First-principles data

the formation of SiH3SiH2SiH2* and HI* from Si3H8* and I* on Si-terminated MoSi2(10-11) (hexagonal phase) was studied in RPBE//rev-vdW-DF2 (remark: not checked against measurements; the surface itself rearranges; a bond is so stretched that an adsorbate may be little more than its pieces), where its reaction energy at infinite separation of the adsorbed species equals 0.67 eV. A Zr–Ga defect pair (ZrAl–GaAl) in w-aluminum nitride (charge 0, spin 1/2, about Cs symmetry, nucleus: N with 2 Al at 1.86 Å, 1 Ga at 1.92 Å and 1 Zr at 2.20 Å, 2.2 Å from the atom with the most spin) was studied in DD-PBE0 on HSE06 geometries, where its isotropic ¹⁴N hfcc equals -2.82 MHz, its ¹⁴N anisotropic hyperfine constant b (A∥ = a + 2b) equals 1.16 MHz, its ¹⁴N NQCC equals 0.98 MHz and its spin density integrated over the atom's Voronoi cell equals 0.047 electrons. a free-standing graphene sheet with a six-atom vacancy (one ring), O substituted at its 6 edge sites and one NO molecule on top (permeation TS) was studied in RPBE-D3(0) on r²SCAN+rVV10 geometries, where its M_tot (spin) equals 1 μB. The band of the O-H stretch of OH bonded to two Hf (the higher in wavenumber of 2 such; one mode per cell) at the reacting site before the step O-H* + O-HfCl3* → (O)2HfCl2* + HCl (earlier: HfCl4 binds at O-H and loses Cl as HCl) on amorphous HfO2 surface carrying 6.7 × 10¹⁴ OH/cm² (in-plane cell area of 1.2 nm²) was studied in r²SCAN+rVV10 (remark: such values missed their lab check in r2SCAN+rVV10; one small patch, and a learned potential made the glass), where its harmonic frequency equals 3806 cm-1, its band position with Morse anharmonic correction equals 3620 cm-1 and its harmonic vibrational frequency upon H-to-D isotopic substitution equals 2770 cm-1. the reaction Ir(EtCp)(chd)* → Ir(cyclo[CH2CHCHCHCHCH])(EtCp)* + H* on Ir(211) precovered with 1.6 (EtCp) per nm² (1.82 nm² cell, chd: 1,3-cyclohexadiene) was studied in RPBE//rev-vdW-DF2, where its Ea,app (from the gas-phase reactant) equals 1.89 eV. A Sn–In defect pair (SnSi–InSi) in diamond cubic silicon (Fd-3m) (μ_tot(q = 0) = 1 μB, μ_tot(q = -1) = 0 μB) was studied in DD-r²SCAN (remark: the pair isn't bound at some charges), where its acceptor ionization energy (0/−) equals 0.37 eV and its (0/−) defect level below the bottom of the conduction band equals 0.77 eV. A Se substitutional on O (SeO) in rhombohedral barium titanate (using elemental reference phases for the atomic chemical potentials) was studied in HSE06 (remark: not checked against measurements), where its defect formation energy E^f for a mid-gap Fermi level equals 5.35 eV, its energetically most favorable charge state, Fermi level halfway between VBM and CBM equals 0.00 e, its formation energy at the VBM for charge state +4 equals -0.85 eV, its formation energy at the VBM for charge state +2 equals 1.90 eV and its formation energy at the VBM for charge state 0 equals 5.35 eV. Within optB88-vdW on rev-vdW-DF2 geometries, an ordered monolayer of the carboxylic acid C13H10O2 (R-COOH → RCOO* + ½ H2, R = biphenyl-4-yl) on (111) face of bare silver (surface density 4.63 molecules per nm², 2 in each cell) (remark: not checked against measurements) is found to have a grafting energy per molecule from the vapour onto the ungrafted surface (favourable when negative) of -1.40 eV. A Zn atom (bonded to 4 O; 3.61 Å from the defect) at an O vacancy holding one H (charge -1; as H on metal; the missing O was bonded to 2 Ga and 2 Zn; nearest metals Zn at 1.3 Å, Ga at 1.9 Å, Ga at 2.4 Å, Zn at 2.5 Å and Zn at 2.9 Å) in non-crystalline In–Ga–Zn oxide with [In]:[Ga]:[Zn] = 1:1:4 was studied in HSE06 on r²SCAN geometries (remark: such values missed their lab check; a learned potential made the glass; metals trap two of the electrons, and in HSE06 such forms are almost never as stable as charge +1), where its ⁶⁷Zn NQCC (C_Q) equals 13.2 MHz. Interstitial Cr (Cr_i) diffusion in RuSi (ruthenium monosilicide) (Pm-3m) was studied in r2SCAN, where its net Bader charge of the Cr atom in the transition state equals 0.03 e, its transition-state chromium magnetic moment equals 0 μB, its relaxation volume at the saddle point equals 22.9 Å3, its closest Cr-Si contact in the saddle-point configuration equals 2.06 angstrom and its closest Cr-Ru contact in the saddle-point configuration equals 2.10 angstrom. The reaction O(surface) + Br2(g) → 2 Br(surface) + 1/2 O2(g) on Al2O3 (amorphous, initially bare) after 2-for-1 substitution of Br for O at 0.9 O sites per square nanometer (surface area of 1.11 nm² per cell) was studied in rev-vdW-DF2//r²SCAN+rVV10 (remark: not checked against measurements; a rebuilt layer, which a real surface needn't reach; one patch of a glass that a learned potential made), where its mean energy change of the reaction on going from zero to this coverage equals -0.45 eV. Within DD-PBE0 on HSE06 geometries, a H–Y defect pair (H_i–Y_Zr) in HfZrO4 (HZO) (Pc) (polar orthorhombic phase, Hf and Zr in alternate (001) planes, charge -1, spin 1/2, about C1 symmetry, nucleus: O with 2 Hf at 2.13 to 2.28 Å and 2 Zr at 2.14 to 2.21 Å, 2.21 Å from the atom with the most spin) (remark: this charge is never the stable one) is found to have an isotropic part of the ¹⁷O hyperfine tensor of -10.8 MHz, an anisotropic ¹⁷O hyperfine coupling constant b (A∥ = a + 2b) of -6.15 MHz and a spin density integrated over the atom's Voronoi cell of 0.053 electrons. Within harmonic transition-state theory on optB88-vdW//rev-vdW-DF2, the reaction Ni(PF3)* → Ni* + PF3* on Ni-terminated δ-Ni2Si(100) (axes b < a < c) precovered with 1.9 PF3 per nm² (1.05 nm² cell) (remark: the same calculation in rev-vdW-DF2 missed its lab check on clean surfaces' barriers) is found to have a decadic logarithm of the forward rate coefficient in s⁻¹ at 200 °C of 3.1, a decadic logarithm of the forward rate coefficient in s⁻¹ at 300 °C of 4.8, a decadic logarithm of the forward rate coefficient in s⁻¹ at 400 °C of 5.9 and a log10 of the reverse rate constant in s⁻¹ at 300 °C, per site at unit coverages of 5.0. A hydroxyl's O at interstitial H (charge -1; with two electrons trapped on metals) in a-In-Zn-O (cation ratio In:Zn = 1:5) was studied in LAK on r²SCAN geometries (remark: such values missed their lab check; a learned potential made the glass; most sites may ionize in a larger cell; some sites include a lasting rearrangement of the glass; most sites are probably less stable than at charge +1), where its mean absolute value of C_Q(O-17) over the 11 sites bonded to 3 Zn equals 5.36 MHz. Mo on the Si site at the (011) twin boundary in MnP-type NiSi (solute at its minimum-energy site, area per solute 0.66 nm²) was studied in r2SCAN, where its distance between the molybdenum solute and its closest nickel neighbor equals 2.38 angstrom, its distance between the molybdenum solute and its closest silicon neighbor equals 2.51 angstrom, its Bader partial charge of the Mo impurity atom equals 0.66 e, its μ_Hirshfeld(Mo solute) equals 0.00 μB and its Voronoi atomic volume of segregated Mo equals 14.0 Å3. Within LAK on r²SCAN geometries, an H on metal at an O vacancy holding one H (charge +1) in non-crystalline In–Ga–Zn oxide with [In]:[Ga]:[Zn] = 3:1:2 (remark: such values missed their lab check, which had only other elements; a learned potential made the glass; some sites aren't minima in HSE06; some sites include a lasting rearrangement of the glass) is found to have a magnitude of the ²H quadrupole coupling constant C_Q (e²qQ/h), mean of 3 sites bonded to 1 In and 1 Ga of 0.062 MHz. Within PBEsol, TaN (tantalum nitride) (P-62m) (ε phase, tension parallel to [10-10] under uniaxial-stress conditions) (remark: not checked against measurements) is found to have an engineering strain corresponding to the ideal tensile strength of 18.6 %. Within r²SCAN+rVV10, an isolated Mo adatom on Cu(111) covered with 0.25 ML of I (remark: this method missed its lab check on metal adatoms; the added element's arrangement is assumed; one such structure, met by chance) is found to have an Ead from the free atom, after surface incorporation or rearrangement of -3.779 eV. A Ti–B defect pair (TiMg–BMg) in rock-salt magnesium oxide (charge +2, spin 1/2, about C1 symmetry, nucleus: Mg with 6 O at 2.07 to 2.24 Å, 2.94 Å from the atom with the most spin) was studied in DD-PBE0 on HSE06 geometries, where its ²⁵Mg NQCC equals 5.71 MHz and its spin density integrated over the atom's Voronoi cell equals 0.002 electrons. Within ωB97M-V//ωB97X-D3(BJ), the gas-phase protolysis NbH3Cp2 + HCl → NbH2Cp2Cl + H2 (remark: this method missed its lab check on transition metals' reaction enthalpies) is found to have a ΔH_rxn at 298 K of -65.7 kJ/mol, a molar Gibbs energy change on reaction at 100 °C and a pressure of 1 bar of -57.9 kJ/mol, a molar Gibbs energy change on reaction at 200 °C and a pressure of 1 bar of -56.0 kJ/mol, a molar Gibbs energy change on reaction at 300 °C and a pressure of 1 bar of -54.2 kJ/mol and a molar Gibbs energy change on reaction at 400 °C and a pressure of 1 bar of -52.6 kJ/mol. An O atom (neighbours Ga at 1.83 Å (which has 4 O), Ga at 1.87 Å (4 O), In at 2.36 Å (6 O)) in amorphous InGaZnO4 with a low mass density of 4.75 g cm⁻³ (quenched sample #8, defects: none, rearranged to lower energy, broadening: 1 eV, energy calibration: measured ZnO peak) was studied in r²SCAN with a full core hole (remark: not checked against measurements; a learned potential made the glass), where its X-ray absorption cross-section σ at O K-edge peak 1 of 2 equals 1.05 Mb and its O K-edge XAS intensity at the top of peak 2 of 2 (as a cross section) equals 0.63 Mb. Within r²SCAN+rVV10, an antiparallel bilayer of H-WTe2 on HfS2 in AbC AcA stacking (bottom-up stacking notation, uppercase anions, strained into a commensurate 1×1 cell) (remark: not checked against measurements; rough, as the gap is nearly or fully closed) is found to have an interlayer distance between facing atomic planes of 3.273 angstrom, an out-of-plane potential difference (top minus bottom, in vacuum) of 271.4 mV, a frequency of the shearing vibration between rigid layers of 15.0 cm-1, an out-of-plane rigid-layer mode frequency of 27.4 cm-1 and an electron transfer from the bottom layer to the top layer of -8.18 ×10¹² cm⁻². Within harmonic transition-state theory on RPBE//rev-vdW-DF2, the reaction O3* → O2* + O* on Rh(111) precovered with 4.0 Cl per nm² (1.01 nm² cell) (remark: a stray imaginary mode, so a lower structure may lie near; any barrier to entering the layer is left out; no saddle was found on the path) is found to have a log10(reaction probability per collision from the gas) at 300 °C, site blocking by the layer ignored of 0.0. Within PBEsol, the band of the Si-O stretch of O bonded to Hf and Si (mixed with the Hf-O stretch of O bonded to Hf and Si; one mode per cell) at the reacting site before the step Hf-O-H* + SiH(NMe2)3 → Hf-O-SiH(NMe2)2* + HNMe2 (earlier: HfCl4 binds at O-H and loses Cl as HCl, then H2O replaces the grafted group's Cl with OH, releasing HCl (three times)) on α-cristobalite SiO2(101) with 4.9 single silanols per nm² (1.6 nm² cell) is found to have an average length of the stretching bonds of 1.619 angstrom. A vacancy–Ca defect pair (VGa–CaGa) in beta-gallium oxide (first Ga site 4-coordinate by O, mean 1.84 Å, second Ga site 6-coordinate by O, mean 2.00 Å, spin-only moments 1 μB (charge +1) and 2 μB (charge 0)) was studied in DD-r²SCAN (remark: the same atoms are lower as another defect; the spin is unsure; may be a broken-symmetry spin state; the host also self-traps holes; such values missed their lab check), where its vertical optical emission energy, defect to valence band, charge 0 before capture equals 0.52 eV and its vertical optical ionization energy, hole to the valence band, initial charge state +1 equals 3.31 eV. Within LAK on r²SCAN geometries, a Ga atom (bonded to 4 O; 3.56 Å from the defect) at an O vacancy holding one H (charge +1; as H on metal; the missing O was bonded to 2 Ga and 1 Zn; nearest metals Ga at 1.6 Å, Zn at 2.4 Å, Ga at 2.4 Å, Ga at 3.1 Å and Ga at 3.1 Å) in a-Ga-Zn-O (cation ratio Ga:Zn = 2:1) (remark: such values missed their lab check; a learned potential made the glass) is found to have a NQCC C_Q for Ga-71 of 26.3 MHz. CeO2 (ceria) (Fm-3m) (CaF2-type, under pure shear stress on (001) along [100]) was studied in r2SCAN, where its Cauchy shear stress at 1.4% shear strain equals 0.77 GPa, its Cauchy shear stress at 3.5% shear strain equals 1.92 GPa, its Cauchy shear stress at 7% shear strain equals 3.84 GPa, its Cauchy shear stress at 10.5% shear strain equals 5.76 GPa, its Cauchy shear stress at 14% shear strain equals 7.67 GPa and its Cauchy shear stress at 17.5% shear strain equals 9.51 GPa. O on P's site next to Si on Ga's site in zinc-blende GaP (F-43m) (charge +1, spin 1/2, about Cs symmetry, nucleus: P with 4 Ga at 2.33 to 2.37 Å, 2.33 Å from the atom with the most spin, mean of 2 alike) was studied in HSE06 (remark: this charge is never the stable one; the isotropic part lacks core polarization), where its ³¹P principal hyperfine coupling constant (smallest in magnitude) equals 36.6 MHz, its ³¹P A-tensor principal component of second-largest magnitude equals 39.2 MHz and its largest-magnitude principal value of the ³¹P hyperfine tensor equals 69.2 MHz. Within r²SCAN on r²SCAN+rVV10 geometries, a surface N atom (bonded to 2 Si, and to In of the adsorbate; level with the adsorbate-free surface's top heavy atom; one of 2 alike) beside reacted InMe3 (split into CH3In (on N) and 2 × CH3 (on Si)) on bare (10-10) face of beta-Si3N4 (coverage 0.76 × 10¹⁴ cm⁻²) (remark: other products may be lower) is found to have a Bader effective charge of nitrogen in the ground state of -2.09 e and a QTAIM charge of N in the presence of the core hole, including the hole's charge of -1.61 e. the reaction in water of the H2PO4⁻ anion with the silicon nitride model compound Si(NH2)2(OH)-N(SiH3)2 to break the Si–N bond (3 added explicit waters, c(etchant) = 1 mol/L, along the associative path) was studied in PBE0-D3(BJ)/SMD//B3LYP-D4 (remark: this method missed its lab check; the change with temperature is unreliable; ωB97M-V's Si-N barriers are far below those from measured etch rates), where its log10 of the reaction rate per bond in 1/s from the Eyring equation at 80 °C with 1 M etchant equals 6.7 and its log10 of the reaction rate per bond in 1/s from the Eyring equation at 160 °C with 1 M etchant equals 5.9. Within transition-state theory with Eckart tunneling on r²SCAN-D4//ωB97X-D3(BJ), the gas-phase protolysis MoCp2Cl2 + HCOOH → Mo(HCOO)CpCl2 + CpH (remark: the same calculation in ωB97M-V missed its lab check on rates; needs a change of spin, so may be far slower; another path, which needs no crossing of spins, may set the rate) is found to have a log₁₀ k∞ at 100 °C (triplet PES, k∞ in cm³ molec⁻¹ s⁻¹) of -24.3, a log₁₀ k∞ at 200 °C (triplet PES, k∞ in cm³ molec⁻¹ s⁻¹) of -22.3, a log₁₀ k∞ at 300 °C (triplet PES, k∞ in cm³ molec⁻¹ s⁻¹) of -20.9 and a log₁₀ k∞ at 400 °C (triplet PES, k∞ in cm³ molec⁻¹ s⁻¹) of -19.9. The reaction Ge-S + NH3 → Ge-NH2 + H-S of one molecule with one Ge-S bond in non-crystalline GeS2 (representative scissile bond of 2.22 Å, attacked Ge center 4-fold coordinated by S, departing S 2-fold by Ge with a bond angle of 100°) was studied in r²SCAN on r²SCAN+rVV10 geometries (remark: barely checked against measurements; a learned potential made the glass; other bonds change too; probably about 0.2 eV too low, to judge by coupled cluster on molecules; the highest of 2 saddles), where its transition-state energy relative to the gas-phase molecule and pristine glass equals 1.35 eV.